Calculated properties

* decomposition of adsorbed SiI$_2$N(CH$_3$)$_2$ to adsorbed SiIN(CH$_3$)$_2$ and adsorbed I on the silicon-terminated (10$\bar{1}$1) face of hexagonal MoSi$_2$: RPBE//rev-vdW-DF2 transition-state energy relative to the adsorbed reactant 0.03 eV
* the reaction BH2* → BH* + H* on Ru(0001): r2SCAN+rVV10//rev-vdW-DF2 (remark: the same calculation in rev-vdW-DF2 missed its lab check) transition-state energy relative to the adsorbed reactant 0.23 eV
* splitting of Mo(PF$_3$)$_5$* into Mo(PF$_3$)$_4$* and PF$_3$* on the Mo$_3$Si(110) surface with silicon as the outermost layer: r2SCAN+rVV10//rev-vdW-DF2 (remark: the same calculation in rev-vdW-DF2 missed its lab check; a ligand is bound by another atom than usual; the top lies below the separated reactants or products) transition-state energy relative to the adsorbed reactant -0.01 eV
* the reaction SiClF* → SiF* + Cl* on Si-terminated NiSi2(111): rev-vdW-DF2 (remark: this method missed its lab check) transition-state energy relative to the adsorbed reactant 0.25 eV
* the reaction Al(C2H5)I* → Al(C2H5)* + I* on Al-terminated γ-TiAl(110): optB88-vdW//rev-vdW-DF2 (remark: the same calculation in rev-vdW-DF2 missed its lab check; the top lies below the separated reactants or products) transition-state energy relative to the adsorbed reactant 0.03 eV
* decomposition of adsorbed CH$_2$C to adsorbed CH$_2$ and adsorbed atomic carbon on Al-terminated Al$_3$Ti(110): r2SCAN+rVV10//rev-vdW-DF2 (remark: the same calculation in rev-vdW-DF2 missed its lab check; the saddle has no imaginary mode on a rigid slab) transition-state energy relative to the adsorbed reactant 1.51 eV
* the reaction Al(Cp)* → Al* + (Cp)* on Al-terminated θ-CuAl2(001) precovered with 10.9 Al per nm², 1.46 nm² cell: RPBE//rev-vdW-DF2 (remark: the surface itself rearranges) transition-state energy relative to the adsorbed reactant 0.78 eV
* O$_2$* dissociation to 2 O* on Rh(111) pre-covered with 9.9 O atoms/nm², A = 1.01 nm²: r2SCAN+rVV10//rev-vdW-DF2 (remark: the same calculation in rev-vdW-DF2 missed its lab check on clean surfaces' barriers; the layer rearranges into a higher form than its reference, and a lower one may exist; the search may have missed a lower arrangement of the layer; the slab's lower magnetic state isn't used) transition-state energy relative to the adsorbed reactant 0.62 eV, reverse activation barrier from the separately adsorbed products 2.29 eV, transition-state destabilization relative to the clean surface, both energies referenced to the gas (positive = less stable) 1.89 eV